crystal  space group  theory  remark  result  observed
CrNi9Zn2  P4/mmm  r2SCAN  -  absorption cross section per unit volume of a small sphere in water from 400 to 700 nm 13 μm²/μm³; absorption cross section per unit volume of a small sphere in water from 700 to 1350 nm 2.7 μm²/μm³  -
GeV2O6  P-1  r2SCAN+U  -  saturation magnetic polarisation Js 0.25 T  -
AuO  C2/m  r2SCAN+rVV10  -  Au 5d PDOS per atom integrated over occupied states 9.1; mean energy of the filled gold 5d states measured from the valence band edge -3.94 eV; O 2p PDOS per atom integrated over occupied states 4.9; mean energy of the filled oxygen 2p states measured from the valence band edge -5.17 eV  -
In2Bi  P6_3/mmc  r2SCAN+rVV10  -  average In Bader charge 0.19 e; average Bi Bader charge -0.38 e  -
YNi2Sn2  C2/m  r2SCAN  -  imaginary part of the interband dielectric function at 3 eV 13; imaginary part of the interband dielectric function at 5 eV 9.7  -
CaVO3  P-1  r2SCAN+U  -  average Ca Bader charge 1.59 e; average V Bader charge 2.19 e; average O Bader charge -1.26 e  -
SrYB12  P4/mmm  r2SCAN  metallic, and in good metals electrons carry most of the heat  Pugh ratio (K/G) 1.55; longitudinal elastic wave velocity (vl) 9.30 km/s; transverse sound velocity 5.48 km/s; average sound speed v_avg 6.07 km/s; θD 836 K; κL,min 2.4 W/m-K  -
Mg6CuIn2  P-62m  r2SCAN  -  imaginary part of the interband dielectric function at 0.5 eV 86; imaginary part of the interband dielectric function at 0.75 eV 75; imaginary part of the interband dielectric function at 1 eV 39; imaginary part of the interband dielectric function at 1.25 eV 34; imaginary part of the interband dielectric function at 1.5 eV 63; imaginary part of the interband dielectric function at 2 eV 23  -
CsNaThCl6  P-31c  r2SCAN+rVV10 shifted to the HSE06 gap  -  n(0) 1.58; optical permittivity ε_opt 2.51; index of refraction at 589 nm 1.60; long-wavelength birefringence 0.001; refractive-index anisotropy at 589 nm 0.002; Vd 46  -
C12H17BrO2  P-1  r2SCAN+rVV10 shifted to the HSE06 gap  -  n at 589 nm along the indicatrix axis 45° from the crystallographic c axis 1.64; index of refraction at 589 nm along a principal axis tilted 50° from b 1.65; n at 589 nm along the indicatrix axis 46° from the crystallographic c axis 1.74  -
LaNbO4  I4_1/amd  r2SCAN shifted to the HSE06 gap  -  index of refraction at 589 nm for light polarized perpendicular to the c-axis 1.92; real part of the refractive index for E ∥ c at 589 nm 2.06  LaNbO4 (C2/c): refractive index = 2.087 (at 589 nm, least principal value); LaNbO4 (fergusonite, C2/c): refractive index = 2.094 (single crystal, middle principal value)
Mg6Ir3Zn  C2/m  r2SCAN  -  calculated band gap 0.00 eV  -